DFT results

Formula	Symmetry	Theory	Result
NiKFr2F6	#139	r2SCAN+U shifted to the HSE06 gap	n(E ⊥ c) at 589 nm 1.63; c-axis refractive index at 589 nm 1.56
InTiSnCl6	C2	r2SCAN+U+rVV10 shifted to the HSE06 gap	RI at 589 nm (along b) 2.09; principal refractive index at 589 nm (axis inclined 23° to c) 2.09; n(589 nm) at 20° from the a axis 2.30
TiZrK2O5	#36	r2SCAN shifted to the HSE06 gap	n (E ∥ a, λ = 589 nm) 1.89; RI at 589 nm (along b) 1.90; c-axis refractive index at 589 nm 1.88
VLi4O4F	#9	r2SCAN shifted to the HSE06 gap	principal refractive index at 589 nm (axis inclined 28° to c) 1.75; RI at 589 nm (along b) 1.76; n(589 nm) at 28° from the a axis 1.77
IrFr2F6	#139	r2SCAN shifted to the HSE06 gap	n(E ⊥ c) at 589 nm 1.60; c-axis refractive index at 589 nm 1.57
TlUP2O8	#164	r2SCAN+U shifted to the HSE06 gap	n(E ⊥ c) at 589 nm 1.81; c-axis refractive index at 589 nm 1.83
Mg2Al3TiS8	R-3m	r2SCAN shifted to the HSE06 gap	n(E ⊥ c) at 589 nm 2.33; c-axis refractive index at 589 nm 2.42
Al2PbCl8	#15	r2SCAN shifted to the HSE06 gap+SOC	589 nm index of refraction with vibration direction nearly normal to (001) 1.81; n(589 nm) at 5° from the a axis 1.82; RI at 589 nm (along b) 1.83
C9H10CoO9	#2	r2SCAN+U+rVV10 shifted to the HSE06 gap	n(589 nm) at 13° from the b axis 1.58; n(589 nm) at 25° from the a axis 1.81; principal refractive index at 589 nm (axis inclined 16° to c) 1.91
WCoBaO6	#5	r2SCAN+U shifted to the HSE06 gap	principal refractive index at 589 nm (axis inclined 9° to c) 2.17; RI at 589 nm (almost normal to the bc plane) 2.40; RI at 589 nm (along b) 2.43
KZnB3H12	#146	r2SCAN shifted to the HSE06 gap	n(E ⊥ c) at 589 nm 1.55; c-axis refractive index at 589 nm 1.50
GaScLi2Br6	#146	r2SCAN+rVV10 shifted to the HSE06 gap	n(E ⊥ c) at 589 nm 2.13; c-axis refractive index at 589 nm 2.14
MoGd3O7	#19	r2SCAN+U shifted to the HSE06 gap	n (E ∥ a, λ = 589 nm) 2.31; RI at 589 nm (along b) 2.33; c-axis refractive index at 589 nm 2.40
AuAgF7	#62	r2SCAN shifted to the HSE06 gap	n (E ∥ a, λ = 589 nm) 2.65; RI at 589 nm (along b) 1.88; c-axis refractive index at 589 nm 1.91
Mo2FeRbO8	#164	r2SCAN+U shifted to the HSE06 gap	n(E ⊥ c) at 589 nm 1.95; c-axis refractive index at 589 nm 1.96
La3MoN5	I4/mcm	r2SCAN shifted to the HSE06 gap	n(E ⊥ c) at 589 nm 3.22; c-axis refractive index at 589 nm 3.46